* SrCo2O4 in P21/m: r2SCAN+U bulk modulus 169 GPa
* orthorhombic Ba₃La₄Ge₁₃ in Cmcm, orthorhombic: r2SCAN magnetization M 0.0 μB per atom
* orthorhombic ZrGa₂Si in Cmcm, orthorhombic: r2SCAN bulk modulus 106 GPa
* Cs3Ti12Al2Sb6 in C2/m: r2SCAN+rVV10 theoretical energy band gap 0.0 eV
* tetragonal Pd₂HgAl in P4/mmm, tetragonal: r2SCAN magnetization M 0.0 μB per atom
* monoclinic InWO₄F in C2/c, monoclinic, hydrogen interstitial: r2SCAN, against HSE06's band edges depth of the donor charge transition level from the CBM 1.76 eV, energy separation between the deepest defect level and the nearest band edge 1.76 eV, E_f(H_i⁺) at the VBM referenced to H₂(g) -2.73 eV
* tetragonal LiBaAl₃N₄ in P4₂/m, tetragonal: r2SCAN ε∞ (r2SCAN) 4.98
* monoclinic Sn₂Se₃ in C2/m, monoclinic: r2SCAN+rVV10 bulk modulus 42 GPa